Simulation summary

At the DFT-HSE06 level, the Al–Sb complex (Al$_{Sn}$–Sb$_{Sn}$) in rutile stannic oxide (charge +1, spin 1/2, about C1 symmetry, nucleus: Sn with 6 O at 2.06 to 2.10 Å, 4.85 Å from the atom with the most spin) (remark: the isotropic part lacks core polarization) shows a principal ¹¹⁹Sn hyperfine value (smallest in size) of 12.7 MHz, a principal ¹¹⁹Sn hyperfine value (middle in size) of 14.8 MHz and a principal ¹¹⁹Sn hyperfine value (largest in size) of 14.9 MHz. According to DFT-HSE06, Se on Si's site next to Sn on Si's site in diamond cubic Si in Fd-3m (charge +1, spin 1/2, about C3v symmetry, nucleus: Sn with 3 Si at 2.52 Å and 1 Se at 2.71 Å, part of the defect, 4.15 Å from the atom with the most spin) (remark: probably depends on the cell's size; the isotropic part lacks core polarization) has a principal ¹¹⁹Sn hyperfine value (smallest in size) of 46.8 MHz, a principal ¹¹⁹Sn hyperfine value (middle in size) of 46.8 MHz and a principal ¹¹⁹Sn hyperfine value (largest in size) of -101 MHz. At the DFT-HSE06 level, the Sn–vacancy complex (Sn$_{Ge}$–V$_{Si}$) in zinc blende SiGe (an ordered alloy, charge 0, spin 1, about C3v symmetry, nucleus: Sn with 3 Si at 2.69 to 2.70 Å, part of the defect, 3.12 Å from the atom with the most spin) (remark: the ground state is unsure; probably depends on the cell's size; the isotropic part lacks core polarization) shows a principal ¹¹⁹Sn hyperfine value (smallest in size) of 291 MHz, a principal ¹¹⁹Sn hyperfine value (middle in size) of 291 MHz and a principal ¹¹⁹Sn hyperfine value (largest in size) of 307 MHz. According to DFT-HSE06, the S–Sn complex (S$_{O}$–Sn$_{Hf}$) in monoclinic hafnium dioxide (charge +1, spin 1/2, on the O site with 3 Hf at a mean 2.08 Å, about C1 symmetry, nucleus: Sn with 5 O at 2.01 to 2.22 Å and 1 S at 2.33 Å, part of the defect, 2.33 Å from the atom with the most spin) (remark: this charge is never the stable one; the isotropic part lacks core polarization) has a principal ¹¹⁹Sn hyperfine value (smallest in size) of -1.37 MHz, a principal ¹¹⁹Sn hyperfine value (middle in size) of 25.6 MHz and a principal ¹¹⁹Sn hyperfine value (largest in size) of 38.7 MHz.